Nb2Ni (space group Cmmm), Cmmm order by SevenNet-l3i5 (machine-learned potential) (remark: doubtful: it relaxed to a cell whose proportions differ from the given one's by over 8%) => largest normal-mode wavenumber at the simulation cell's Brillouin-zone center 220.3 cm⁻¹
Zr3TiSe8 (space group Immm) by PET-OMat-S (machine-learned potential) => largest normal-mode wavenumber at the simulation cell's Brillouin-zone center 273.4 cm⁻¹, energy relative to the Cmmm ordering 0.633 meV/atom